Calculated properties

With r2SCAN+rVV10, we obtain for single-layer BiOI/TiC (100) an unrelaxed W_sep of 0.324 J/m^2, an interface distance d of 3.43 Å, a work function Φ of the contact of 4.69 eV and a change in E_vac after adding the 2D layer of -0.102 eV.